r²SCAN+rVV10 run on CsMgScS3 (space group Cmcm, no. 63) finished: theoretical direct band gap = 2.79 eV
r²SCAN+rVV10 run on Sr2YAlTe5 (space group Cmc21, no. 36) finished: theoretical direct band gap = 1.55 eV, theoretical electronic band gap Eg with SOC included = 1.18 eV